First-principles data

r2SCAN+rVV10 run on a free-standing (001) film of 6 cation layers cut from α-PbO2-type (Pbcn) GeO2, indexed on a 4.3 × 5.3 × 4.8 Å cell, 2×1 cell, with 5 H2O taken up on each face per 46 Å² cell (remark: not checked against measurements) finished: average bond distance in metal layer 1 counting inward from the surface (mean of top and bottom) = 1.888 Å, average bond distance in metal layer 2 counting inward from the surface (mean of top and bottom) = 1.887 Å, average bond distance in metal layer 3 counting inward from the surface (mean of top and bottom) = 1.891 Å
r2SCAN+rVV10 run on free-standing (211) slab of antipolar orthorhombic (Pbca) Hf0.5Zr0.5O2 with 5 cation layers, indexed on a 10.0 × 5.2 × 5.1 Å cell, Hf and Zr in alternate planes, at +3% biaxial strain, bare (remark: not checked against measurements; it may have no barrier to the lower form; only metastable) finished: avg. bond length (cation layer no. 1 from the higher-vacuum-level surface) = 2.086 Å, avg. bond length (cation layer no. 2 from the higher-vacuum-level surface) = 2.146 Å, avg. bond length (cation layer no. 3 from the higher-vacuum-level surface) = 2.159 Å, avg. bond length (cation layer no. 4 from the higher-vacuum-level surface) = 2.147 Å, avg. bond length (cation layer no. 5 from the higher-vacuum-level surface) = 2.093 Å